Task: estimate the r2SCAN+rVV10 result for a 4-layer stack of MoS2 in AbA CaC AcA CaC stacking (sites lettered from the bottom, anions in capitals).
Answer: lattice constant set equal to that of the freestanding monolayer 3.171 Å

Q: What does r2SCAN+rVV10 give for the reaction Si-O + HF → Si-F + H-O of one molecule with one Si-O bond in amorphous Zn2SiO4 network (at one 1.65 Å bond picked as typical, with the attacked Si bonded to 4 O, and the leaving O to 1 Si and 2 Zn at angles of 117° and 134° to the bond, in the product) (remark: a learned potential made the glass; other bonds change too)?
A: The QTAIM charge of the attacked Si center is 3.24 e, the net Bader charge on the departing O is -1.26 e, the partial charge (Bader) on the molecule's F is -0.88 e and the Bader effective charge of the H atom that undergoes transfer is 0.63 e.

Task: estimate the r2SCAN+rVV10 result for an Au adatom on bare GaN(10-10) (unreacted with the surface) (remark: this method missed its lab check).
Answer: adatom binding energy Eb, free-atom reference (positive = bound) 2.30 eV

Task: estimate the DFT (r2SCAN) result for Rh substituting for Au at the unstable stacking fault for 1/6[11-2] slip on (111) in Au [Fm-3m].
Answer: Q_Bader(Rh), site nearest the fault plane 0.14 e, nearest-neighbor distance of Rh on the site nearest the fault plane 2.816 Å, Bader charge on Rh in the bulk-like region far from the fault 0.14 e, distance between Rh and its closest neighboring atom, far from the fault 2.876 Å and relaxation volume far from the fault -4.1 Å^3

Task: estimate the PBE0-D4//rev-vdW-DF2 result for solid In(iPr-amd)2Cl (molecular crystal, space group C2/c, 2 formula units per primitive cell) (remark: the same calculation in rev-vdW-DF2 missed its lab check on differences between like compounds).
Answer: sublimation energy excluding zero-point and thermal contributions 122.7 kJ mol⁻¹, latent heat of sublimation at 298 K 119.2 kJ mol⁻¹ and D4 vdW part of the vibrationless sublimation energy 133.7 kJ mol⁻¹

Q: What does ωB97M-V//PBE0-D3(BJ) give for the gas-phase reaction SiH2F2 → SiH2F + F?
A: The DH_298 (bond dissociation enthalpy) is 663.0 kJ mol⁻¹, the Gibbs free energy of reaction at 298 K and 1 bar is 619 kJ mol⁻¹, the Gibbs free energy of reaction at 500 K and 1 bar is 589 kJ mol⁻¹ and the Gibbs free energy of reaction at 700 K and 1 bar is 559 kJ mol⁻¹.

Task: estimate the optB88-vdW//rev-vdW-DF2 result for COOH adsorbed on the Ru(10-15) surface (remark: the same calculation in rev-vdW-DF2 missed its lab check).
Answer: formation energy relative to H2O(g), CH4(g) and H2(g) 0.69 eV

Q: What does LAK on r2SCAN geometries give for an O atom (neighbours Ga at 1.90 Å (which has 4 O), In at 2.06 Å (4 O), In at 2.14 Å (6 O); 2.94 Å from the defect) at an O vacancy holding one H (charge +1; as H on metal; the missing O was bonded to 1 In, 1 Ga and 1 Zn; nearest metals Ga at 1.8 Å, In at 2.3 Å, Zn at 2.6 Å, Ga at 3.3 Å and Zn at 3.5 Å) in amorphous In-Ga-Zn oxide (In:Ga:Zn = 2:1:1) (remark: such values missed their lab check; a learned potential made the glass)?
A: The ¹⁷O quadrupole coupling constant (C_Q) is 4.62 MHz and the asymmetry ηQ of the quadrupole coupling tensor is 0.69.

Q: What does scalar-relativistic r2SCAN give for an isolated pair of neutral P and Tc atoms (lowest electronic state found)?
A: The HOMO energy at 0.5 Å is -4.15 eV, the HOMO energy at 0.6 Å is -4.28 eV, the HOMO energy at 0.7 Å is -4.55 eV, the HOMO energy at 0.8 Å is -4.34 eV, the HOMO energy at 0.9 Å is -4.03 eV and the HOMO energy at 1 Å is -3.88 eV.

Task: estimate the r2SCAN on r2SCAN+rVV10 geometries result for a surface Al atom (bonded to F and 2 O, and to Cl of the adsorbate; 1.0 Å below the adsorbate-free surface's top heavy atom) beside intact adsorbed TaCl5 on amorphous Al2O3 with a surface fluorine density of 7.2 nm⁻² (coverage 0.90 per nm²) (remark: one small patch, and a learned potential made the glass; the surface is metastable, as it has a lower form; a bond of the surface opens).
Answer: ground-state partial charge on Al from Bader analysis 2.47 e and Al Bader charge (core-hole state, incl. hole charge) 2.90 e

Task: estimate the ωB97M-V/SMD//B3LYP-D4 with no outer waters result for [HfF4(H2O)2]⁰(aq) (octahedral, singlet).
Answer: Hf charge in Knizia's intrinsic atomic orbital scheme 1.92 e, mean IAO charge of the coordinated fluorine atoms -0.58 e, mean q_IAO per H₂O ligand 0.20 e and IAO charge on the most positive H 0.449 e

Task: estimate the scalar-relativistic MP2 result for the isolated neutral Cu–Ru diatomic system (lowest electronic state found, relative to the separate atoms) (remark: not checked against measurements).
Answer: V(r = 1.8 Å) 1.214 eV, V(r = 2 Å) -0.818 eV and V(r = 2.2 Å) -1.585 eV

Task: estimate the RPBE//rev-vdW-DF2 result for the reaction 12 IrSi(s) + Si3H8(g) → 3 Ir4Si5(s) + 4 H2(g) (remark: not checked against measurements).
Answer: ΔE_elec of reaction -1.79 eV, Gibbs reaction energy at 200 °C, all gases at 1 bar each -2.93 eV, Gibbs reaction energy at 300 °C, all gases at 1 bar each -3.14 eV and Gibbs reaction energy at 400 °C, all gases at 1 bar each -3.35 eV

Q: What does r2SCAN+rVV10 on rescaled rev-vdW-DF2 geometries give for outward diffusion of H at the Al-terminated γ-TiAl(110) surface (indices of the four-atom cell, 1.5 H atoms/nm², from its most stable site 2.15 to 4.3 Å deep to that up to 2.15 Å deep) (remark: not checked against measurements; the slab may have a lower magnetic state)?
A: The ZPE-uncorrected overall barrier is 0.19 eV.

Q: What does rev-vdW-DF2//r2SCAN+rVV10 give for the reaction Ge2H6(g) → GeH3* + GeH3* (dissociative adsorption) at the two atoms of one dimer (bare Si and bare Si) on otherwise H-covered Si(001)-2×1, with one Ga atom just under the site (2.36 nm² cell) (remark: not checked against measurements)?
A: The E_ads of the unreacted molecule (negative = bound) is -0.41 eV and the reaction energy ΔE, separated reactants → product, at the most favorable site found is -1.88 eV.

Q: What does RPBE on rescaled rev-vdW-DF2 geometries give for one As atom in Cu(110) (substitutional site, top surface layer) (remark: the same calculation in rev-vdW-DF2 missed its lab check on pure metals)?
A: The substitutional incorporation energy (As source: gaseous AsH3 minus 3/2 H2, Cu sink: crystalline Cu) is -1.28 eV and the segregation energy ΔE_seg referenced to a like site 3.7 Å beneath the surface (negative values favour this site) is -1.21 eV.